Relaxed structures from a DFT study of acetylacetone (enol) adsorbed on Si(111), with one F on each top Si atom

They can include metastable forms and reference structures, such as a clean host or a free molecule. Learned potentials proposed many of the starting structures, and made any amorphous part.

A slab (C5F9H17O2Si54), relaxed in r2SCAN+rVV10 with the first 27 atoms held:
87
Lattice="11.531 0 0 -5.7655 9.9862 0 0 0 31" pbc="T T F"
H 1.922 1.11 5
H 5.766 1.11 5
H 9.609 1.11 5
H 0 4.438 5
H 3.844 4.438 5
H 7.687 4.438 5
H -1.922 7.767 5
H 1.922 7.767 5
H 5.766 7.767 5
Si 1.922 1.11 6.495
Si 5.766 1.11 6.495
Si 9.609 1.11 6.495
Si 0 4.438 6.495
Si 3.844 4.438 6.495
Si 7.687 4.438 6.495
Si -1.922 7.767 6.495
Si 1.922 7.767 6.495
Si 5.766 7.767 6.495
Si 0 0 7.28
Si 3.844 0 7.28
Si 7.687 0 7.28
Si -1.922 3.329 7.28
Si 1.922 3.329 7.28
Si 5.766 3.329 7.28
Si -3.844 6.657 7.28
Si 0 6.657 7.28
Si 3.844 6.657 7.28
Si 3.842 0.002 9.615
Si 11.528 0.001 9.627
Si -1.919 3.326 9.625
Si 1.921 3.334 9.631
Si 5.768 3.345 9.638
Si 3.861 6.645 9.643
Si 7.674 6.647 9.636
Si 0.007 6.657 9.621
Si 1.923 9.982 9.62
Si 0.002 2.219 10.42
Si 3.847 2.218 10.396
Si 7.687 2.214 10.396
Si -1.917 5.55 10.391
Si 1.927 5.554 10.424
Si -3.841 8.875 10.389
Si -0.005 8.878 10.389
Si 3.842 8.87 10.407
Si 5.772 5.544 10.514
Si 3.845 2.213 12.741
Si 7.689 2.206 12.742
Si -1.912 5.549 12.735
Si -3.84 8.879 12.732
Si -0.011 8.882 12.734
Si 0.001 2.219 12.779
Si 1.926 5.558 12.784
Si 3.838 8.87 12.759
Si 5.784 5.537 12.928
Si 1.93 1.103 13.512
Si 5.765 1.107 13.506
Si 9.606 1.1 13.519
Si 0 4.445 13.524
Si -1.925 7.765 13.494
Si 1.9 7.789 13.52
Si 5.775 7.81 13.544
Si 3.817 4.406 13.557
Si 7.753 4.399 13.553
F 1.947 1.083 15.117
F 5.769 1.097 15.11
F 9.587 1.085 15.125
F 3.659 4.256 15.144
F 8.028 4.25 15.123
F -0.028 4.458 15.128
F -1.931 7.762 15.103
F 1.812 7.885 15.116
F 5.816 8.049 15.129
O 5.877 5.469 16.399
H 4.484 5.945 16.44
O 3.723 6.572 16.759
H -3.099 6.424 16.907
C 6.375 6.139 17.344
H 3.102 9.033 17.555
H 8.068 4.892 17.679
C 7.823 5.953 17.682
C 4.277 7.287 17.708
C 5.591 7.08 18.066
C 3.39 8.307 18.32
H -3.452 6.4 18.641
H 2.47 7.835 18.671
H 6.032 7.666 18.859
H 3.879 8.824 19.142

A slab (C5F9H17O2Si54), relaxed in r2SCAN+rVV10 with the first 27 atoms held:
87
Lattice="11.531 0 0 -5.7655 9.9862 0 0 0 31" pbc="T T F"
H 1.922 1.11 5
H 5.766 1.11 5
H 9.609 1.11 5
H 0 4.438 5
H 3.844 4.438 5
H 7.687 4.438 5
H -1.922 7.767 5
H 1.922 7.767 5
H 5.766 7.767 5
Si 1.922 1.11 6.495
Si 5.766 1.11 6.495
Si 9.609 1.11 6.495
Si 0 4.438 6.495
Si 3.844 4.438 6.495
Si 7.687 4.438 6.495
Si -1.922 7.767 6.495
Si 1.922 7.767 6.495
Si 5.766 7.767 6.495
Si 0 0 7.28
Si 3.844 0 7.28
Si 7.687 0 7.28
Si -1.922 3.329 7.28
Si 1.922 3.329 7.28
Si 5.766 3.329 7.28
Si -3.844 6.657 7.28
Si 0 6.657 7.28
Si 3.844 6.657 7.28
Si 7.699 -0.001 9.625
Si -1.916 3.327 9.63
Si 1.916 3.327 9.628
Si 5.768 3.354 9.63
Si 0.002 6.651 9.629
Si 3.851 6.653 9.631
Si 7.684 6.657 9.63
Si -5.754 9.982 9.632
Si -1.931 9.976 9.62
Si 0.001 2.212 10.432
Si 3.85 2.214 10.366
Si 7.683 2.223 10.392
Si -1.925 5.546 10.416
Si 1.927 5.545 10.42
Si -3.843 8.864 10.44
Si 0.003 8.879 10.383
Si 3.857 8.871 10.412
Si 5.77 5.571 10.464
Si 3.834 2.212 12.698
Si 7.671 2.241 12.737
Si -0.021 8.892 12.727
Si 0 2.197 12.798
Si -1.933 5.545 12.776
Si 1.924 5.537 12.783
Si 5.747 5.682 12.837
Si -3.905 8.836 12.801
Si 3.827 8.88 12.763
Si 1.949 1.087 13.514
Si 5.752 1.125 13.483
Si 9.571 1.117 13.519
Si -0.007 4.427 13.528
Si 3.878 4.413 13.473
Si 7.64 4.456 13.497
Si -1.928 7.783 13.486
Si 1.896 7.785 13.461
Si 5.66 7.919 13.866
F 5.902 9.11 15.009
F 5.737 1.128 15.095
F 9.503 1.139 15.127
F 2.063 1.176 15.119
F 3.866 4.244 15.085
F -0.006 4.447 15.141
F 7.657 4.381 15.118
F -1.838 7.798 15.104
F 1.918 7.838 15.088
O 4.968 6.956 15.348
H -3.961 6.895 15.492
H 3.114 6.667 16.142
C 5.656 6.593 16.38
C 7.09 6.962 16.467
O 2.774 6.084 16.846
H -4.365 8.007 16.779
H 7.632 6.329 17.164
C 5.075 5.853 17.417
C 3.732 5.572 17.571
H 2.86 3.743 18.092
H 5.747 5.449 18.159
C 3.229 4.637 18.604
H 2.381 5.077 19.129
H 4.007 4.349 19.305

A slab (C5F9H17O2Si54), relaxed in r2SCAN+rVV10 with the first 27 atoms held:
87
Lattice="11.531 0 0 -5.7655 9.9862 0 0 0 31" pbc="T T F"
H 1.922 1.11 5
H 5.766 1.11 5
H 9.609 1.11 5
H 0 4.438 5
H 3.844 4.438 5
H 7.687 4.438 5
H -1.922 7.767 5
H 1.922 7.767 5
H 5.766 7.767 5
Si 1.922 1.11 6.495
Si 5.766 1.11 6.495
Si 9.609 1.11 6.495
Si 0 4.438 6.495
Si 3.844 4.438 6.495
Si 7.687 4.438 6.495
Si -1.922 7.767 6.495
Si 1.922 7.767 6.495
Si 5.766 7.767 6.495
Si 0 0 7.28
Si 3.844 0 7.28
Si 7.687 0 7.28
Si -1.922 3.329 7.28
Si 1.922 3.329 7.28
Si 5.766 3.329 7.28
Si -3.844 6.657 7.28
Si 0 6.657 7.28
Si 3.844 6.657 7.28
Si 0 0.002 9.626
Si 3.847 0.004 9.622
Si 7.686 0 9.621
Si 1.927 3.323 9.631
Si 5.764 3.347 9.643
Si 9.609 3.323 9.627
Si 3.859 6.65 9.638
Si 7.672 6.649 9.636
Si 0.001 6.652 9.614
Si 0.002 2.218 10.42
Si 3.852 2.217 10.427
Si 7.682 2.217 10.407
Si -1.922 5.548 10.39
Si 1.923 5.548 10.394
Si -3.838 8.876 10.392
Si 0 8.868 10.386
Si 3.841 8.876 10.4
Si 5.766 5.552 10.509
Si -1.918 5.547 12.733
Si 1.916 5.55 12.739
Si -3.837 8.881 12.736
Si 0 8.86 12.729
Si 3.836 8.88 12.748
Si 0.001 2.216 12.779
Si 3.857 2.214 12.788
Si 7.68 2.213 12.759
Si 5.766 5.562 12.921
Si 1.929 1.102 13.526
Si 5.776 1.072 13.519
Si 9.601 1.107 13.52
Si -0.001 4.444 13.512
Si 7.729 4.42 13.541
Si -1.923 7.762 13.493
Si 1.92 7.763 13.505
Si 3.801 4.43 13.555
Si 5.769 7.833 13.555
F 5.823 0.931 15.114
F 1.923 1.07 15.13
F 9.578 1.1 15.126
F 7.949 4.337 15.127
F 3.588 4.379 15.141
F -0.007 4.47 15.116
F -1.924 7.758 15.102
F 1.909 7.77 15.11
F 5.787 8.119 15.13
O 5.748 5.645 16.447
H 5.432 4.211 16.452
O 5.58 3.224 16.735
H -3.571 7.267 16.95
H 7.403 1.402 17.434
C 6.605 5.693 17.372
C 6.498 3.294 17.668
C 7.223 7.012 17.717
H 6.462 7.791 17.702
C 7.012 4.513 18.054
C 6.926 1.987 18.225
H 6.054 1.421 18.555
H -3.804 6.989 18.681
H 7.76 4.561 18.831
H 7.624 2.111 19.05

A slab (C5F9H17O2Si54), relaxed in r2SCAN+rVV10 with the first 27 atoms held:
87
Lattice="11.531 0 0 -5.7655 9.9862 0 0 0 31" pbc="T T F"
H 1.922 1.11 5
H 5.766 1.11 5
H 9.609 1.11 5
H 0 4.438 5
H 3.844 4.438 5
H 7.687 4.438 5
H -1.922 7.767 5
H 1.922 7.767 5
H 5.766 7.767 5
Si 1.922 1.11 6.495
Si 5.766 1.11 6.495
Si 9.609 1.11 6.495
Si 0 4.438 6.495
Si 3.844 4.438 6.495
Si 7.687 4.438 6.495
Si -1.922 7.767 6.495
Si 1.922 7.767 6.495
Si 5.766 7.767 6.495
Si 0 0 7.28
Si 3.844 0 7.28
Si 7.687 0 7.28
Si -1.922 3.329 7.28
Si 1.922 3.329 7.28
Si 5.766 3.329 7.28
Si -3.844 6.657 7.28
Si 0 6.657 7.28
Si 3.844 6.657 7.28
Si 0.001 -0.001 9.619
Si 3.843 0.005 9.623
Si 7.688 0.002 9.626
Si 1.924 3.346 9.641
Si 5.762 3.324 9.63
Si 9.608 3.326 9.626
Si 3.829 6.65 9.637
Si -3.843 6.655 9.616
Si 0.015 6.651 9.636
Si 0.004 2.217 10.397
Si 3.838 2.219 10.427
Si 7.687 2.219 10.419
Si -1.92 5.549 10.394
Si 5.767 5.55 10.393
Si -3.842 8.872 10.392
Si -0.003 8.876 10.398
Si 3.847 8.876 10.398
Si 1.921 5.55 10.505
Si 0.003 2.212 12.744
Si -1.925 5.549 12.739
Si 5.773 5.552 12.737
Si -3.844 8.868 12.737
Si -0.004 8.881 12.745
Si 3.85 8.879 12.745
Si 3.834 2.217 12.788
Si 7.686 2.218 12.778
Si 1.919 5.558 12.914
Si 1.909 1.087 13.517
Si 5.762 1.104 13.528
Si 9.618 1.107 13.516
Si -0.04 4.412 13.539
Si 7.689 4.445 13.513
Si -1.922 7.766 13.498
Si 5.768 7.766 13.506
Si 3.887 4.434 13.551
Si 1.923 7.825 13.555
F 1.854 0.994 15.116
F 5.769 1.076 15.132
F 9.643 1.099 15.121
F -0.248 4.296 15.125
F 4.095 4.397 15.139
F 7.696 4.471 15.117
F -1.93 7.764 15.106
F 5.778 7.769 15.11
F 1.93 8.085 15.134
O 1.883 5.572 16.495
H 2.395 4.152 16.592
O 2.351 3.188 16.94
H -0.779 6.68 17.086
H 0.682 7.662 17.263
C 0.991 5.551 17.38
C 0.166 6.777 17.629
H 0.855 1.165 17.708
C 1.39 3.204 17.836
C 0.709 4.364 18.119
C 1.121 1.892 18.477
H -0.079 6.885 18.686
H -0.073 4.36 18.863
H 2.03 1.525 18.959
H 0.32 1.959 19.208
